Task: estimate the r²SCAN result for Na2Al2Po3Te [Fmm2, no. 42].
Answer: static dielectric constant ε0 20

Task: estimate the r²SCAN result for Ba5TeSe4 [Immm].
Answer: static dielectric constant ε0 13

Task: estimate the PBEsol result for ordered SrHf0.5Zr0.5O3 [Cm, no. 8].
Answer: static dielectric constant ε0 13

Q: What does PBEsol give for Ir2SbAsSe2 [P2_1, no. 4] (-0.75% uniaxial strain along [001])?
A: The static dielectric constant ε0 is 23.

Q: What does r²SCAN+D3(BJ) give for RbNaCdO2 [C2/m, no. 12]?
A: The static dielectric constant ε0 is 11.

Task: estimate the PBEsol result for Cs2CuAuI6 [I4/mmm, no. 139] (remark: doubtful).
Answer: static dielectric constant ε0 16

Q: What does r²SCAN+D3(BJ) give for Mg2BiN3 [Cmc2_1, no. 36] (remark: doubtful)?
A: The static dielectric constant ε0 is 11.

Task: estimate the r²SCAN result for barium hexafluorostannate [R-3m, no. 166] (-1% uniaxial strain along [11-20]).
Answer: static dielectric constant ε0 8

Task: estimate the r²SCAN result for ordered Cd0.4Zn0.6Se0.8Te0.2 [Imm2, no. 44] (on the lattice of Mg2Zn3Se4Te) (remark: doubtful).
Answer: static dielectric constant ε0 10

Q: What does PBEsol give for RbScTe2 [P6_3/mmc, no. 194] (-0.8% biaxial strain in the (0001) plane) (remark: doubtful)?
A: The static dielectric constant ε0 is 16.

Task: estimate the PBEsol result for indium vanadate [Cmcm, no. 63] (+1.5% biaxial strain in the (100) plane).
Answer: static dielectric constant ε0 9

Task: estimate the r²SCAN result for BaSeBr [Immm, no. 71] (-3% uniaxial strain along [010]).
Answer: static dielectric constant ε0 7